stannite copper zinc germanium sulfide / r²SCAN+rVV10 / surface energy of the most stable (001) termination 0.653 J/m2
kesterite SnZnAg2Te4 / r²SCAN+rVV10 / surface energy of the most stable (001) termination 0.44 J/m2
InAu5 (R32), face: (0 0 1) / r2SCAN meta-GGA / surface energy of the most stable (001) termination 0.60 J/m2 / electron work function ϕ of the (001) facet in its energetically favoured termination 4.65 eV
Ni5Sc (P6/mmm), face: (0 0 1) / r2SCAN meta-GGA / surface energy of the most stable (001) termination 1.89 J/m2 / electron work function ϕ of the (001) facet in its energetically favoured termination 2.45 eV
hexagonal Pd2Ge (P-62m), face: (0 0 1) / r2SCAN meta-GGA / surface energy of the most stable (001) termination 1.28 J/m2 / electron work function ϕ of the (001) facet in its energetically favoured termination 4.43 eV
ordered Hf0.125Zr0.875 (P-6m2), face: (0 0 1) / r2SCAN meta-GGA / surface energy of the most stable (001) termination 1.74 J/m2 / electron work function ϕ of the (001) facet in its energetically favoured termination 4.29 eV
CeSbS (P4/nmm), face: (0 0 1) / r²SCAN+rVV10 / surface energy of the most stable (001) termination 0.83 J/m2 / electron work function ϕ of the (001) facet in its energetically favoured termination 4.37 eV
GaTi2N MAX phase, face: (0 0 1) / r²SCAN+rVV10 / surface energy of the most stable (001) termination 2.18 J/m2 / electron work function ϕ of the (001) facet in its energetically favoured termination 4.25 eV
Ti2AlN (P63/mmc), face: (0 0 1) / r2SCAN meta-GGA / surface energy of the most stable (001) termination 1.97 J/m2 / electron work function ϕ of the (001) facet in its energetically favoured termination 4.00 eV
chalcopyrite copper gallium sulfide, face: (0 0 1) / r2SCAN meta-GGA / surface energy of the most stable (001) termination 0.849 J/m2
Ni2LaGe2 (I4/mmm), face: (0 0 1) / r2SCAN meta-GGA / surface energy of the most stable (001) termination 0.87 J/m2 / electron work function ϕ of the (001) facet in its energetically favoured termination 2.26 eV
scheelite-type strontium molybdate (I41/a) / r²SCAN+rVV10 / surface energy of the most stable (001) termination 0.669 J/m2
stannite CdAg2GeSe4 / r2SCAN meta-GGA / surface energy of the most stable (001) termination 0.226 J/m2
ZrSc4N4 (I4/m), face: (0 0 1) / DFT (PBEsol) / surface energy of the most stable (001) termination 1.39 J/m2 / electron work function ϕ of the (001) facet in its energetically favoured termination 2.72 eV
Al5Ni2Hf (I4/mmm), face: (0 0 1) / r2SCAN meta-GGA / surface energy of the most stable (001) termination 1.56 J/m2
MAX-phase Ti2GeC, face: (0 0 1) / r2SCAN meta-GGA / surface energy of the most stable (001) termination 1.94 J/m2 / electron work function ϕ of the (001) facet in its energetically favoured termination 5.55 eV